Calculated properties

tetragonal (P42/nmc) ZrO₂ doped with 18.8 at.% Si (cation basis), unstressed, disorder represented by a single Zr₂₆Si₆O₆₄ quasirandom cell
functional: HSE06
remark: not checked against measurements; the tetragonal cell is distorted, and is tetragonal only on average
calculated electronic band gap (counting any defect levels): 5.33 eV